Calculated properties

With DD-PBE0 on HSE06 geometries, we obtain for Si on Y's site next to a vacancy of Y in cubic Y2O3 (Ia-3) (charge -1, spin 1/2, on the Y site with 6 O at a mean 2.28 Å and the Y site with 6 O at a mean 2.28 Å, about C1 symmetry, nucleus: Y with 6 O at 2.24 to 2.33 Å, 4.96 Å from the atom with the most spin) (remark: this charge is never the stable one; the isotropic part lacks core polarization) an isotropic ⁸⁹Y hyperfine coupling a of -1.07 MHz and an axial ⁸⁹Y hyperfine coupling b (A∥ = a + 2b) of -0.39 MHz.